Calculated properties

A neutral Mg vacancy (14-fold site) in Mg6Ag5Sn [C2/m] (24-atom cell) was studied in HSEsol, where its electronic DOS in a window of about ±0.4 eV centered on the Fermi energy equals 0.265 states/eV per atom.

Within PET-OMat-S (machine-learned potential), a (1 1 1)-oriented AlY3 surface [Pm-3m] (10.9 Å film) is found to have a surface energy σ of 0.92 J m⁻².

Within PBEsol, Mn_{Pb} in B1 PbS (1 in 16) is found to have a total spin moment per cell of 5 μ_B and a max. atomic spin moment ms of 4.183 μ_B.

a (1 0 0)-oriented RuNiLaGe2 surface [I-4m2] (6.1 Å film) was studied in HSE06, where its E_vac − EF equals 3.72 eV.

Within LDA, In_{Nb} (5-fold site) in Nb5Ba2O9 [P4/mmm] (1 in 10) is found to have an electronic DOS in a window of about ±0.4 eV centered on the Fermi energy of 0.228 states/eV per atom.

Within PBEsol, a (1 1 0)-oriented MoZrO4 surface [I41/amd] (8.8 Å film) is found to have a surface energy σ of 1.53 J m⁻².

Within HSE06, Lu5Sc3C6 [P1] is found to have a calculated bandgap of 1.18 eV.

Within PBEsol, V_{Ba} (q = 0) (6-fold site) in Ta2Ba2O7 [Cmcm] (44-atom cell) is found to have a calculated max. energy gap near EF of 2.826 eV and a calculated electronic gap between occupied and empty levels of 0.000 eV.

Lu substituting for Sr in SrCuSb [P63/mmc] (25% Lu) was studied in r2SCAN, where its electronic DOS in a window of about ±0.4 eV centered on the Fermi energy equals 0.320 states/eV per atom.

A neutral Mg vacancy (next to 6 Mg and 8 Rh) in Mg3TiRh4 [R-3m] (32-atom cell, from the pure elements) was studied in PET-OMAD-S (machine-learned potential), where its formation energy equals 3.23 eV.

a (1 0 1)-oriented BiCu2Sc2 surface [P4/mbm] (10.0 Å film) was studied in r2SCAN, where its average distance from each atom to its closest neighbor equals 2.565 Å, its slab thickness d between the centres of the outermost atoms equals 8.970 Å and its smallest interatomic separation equals 2.374 Å.

a (0 0 1)-oriented BaSiSe3 surface [C2/m] (21.3 Å film) was studied in r2SCAN+SOC (remark: doubtful: it includes the strain energy of another functional's geometry), where its surface energy σ equals 0.16 J m⁻².

TaB2 [I41/amd] was studied in PBEsol, where its lowest q = 0 optical phonon frequency ν_opt (minus sign if imaginary) equals 148.3 cm^-1.

Nb_{Ti} in Rh3Ti [Pm-3m] (1 in 8) was studied in r2SCAN, where its electronic DOS in a window of about ±0.4 eV centered on the Fermi energy equals 0.796 states/eV per atom.

Within HSE06, Ta_{Sc} (site 3 of 3) in Ru6ZrSc5 [C2/m] (1 in 10) is found to have an electronic DOS in a window of about ±0.4 eV centered on the Fermi energy of 0.446 states/eV per atom.

Within r2SCAN, a neutral Pt vacancy (site 3 of 4) in YSc2Pt9 [P4/mmm] (24-atom cell) is found to have an average outward displacement of the defect's nearest neighbors of -0.019 Å and a displacement d_max of the most displaced host atom of 0.037 Å.

Within HISS, Hf3Se4 [C2/m] is found to have an electronic DOS in a window of about ±0.2 eV centered on the Fermi energy of 0.377 states/eV per atom.

Within HSE06, Rb incorporated on the K sublattice (site 2 of 3) in monoclinic K3NaCu2P2 [Pm] (1/12 substitution) (remark: doubtful: it includes the strain energy of another functional's geometry) is found to have a ΔE_sub of 0.21 eV.

Within r2SCAN+D3(BJ), Bi_{Te} in 1T-NbTe2 (12.5% Bi) is found to have an a of 3.688 Å, a unit cell dimension c of 6.758 Å, an average distance from the impurity site to the 3 nearest atoms of 2.923 Å and a relative variation of the volume per atom of -1.485 %.

H_{i} (q = 0) in Co5Ti3 [Pbam] (32-atom cell, Ti-rich) was studied in PBEsol, where its formation energy equals -0.19 eV.

Within HSE06, a (1 1 0)-oriented Ni4Fe3Mn3 surface [P4/mmm] (6.9 Å film) is found to have an electronic DOS in a window of about ±0.2 eV centered on the Fermi energy of 0.286 states/eV per atom, a spin polarization near the Fermi level of -17.26 % and a max. atomic spin moment ms of 4.277 μ_B.

Within PBEsol, a (1 0 0)-oriented Mo3W4Ta4 surface [C2/m] (14.3 Å film) is found to have an electronic DOS in a window of about ±0.2 eV centered on the Fermi energy of 0.710 states/eV per atom.

Co3Al [I4/mmm] was studied in HSE06 (remark: doubtful), where its atomic volume equals 12.0 Å^3/atom.

a (0 0 1)-oriented VTlK2Se4 surface [I-42m] (11.4 Å film) was studied in BEEF-vdW, where its ionization energy equals 5.55 eV.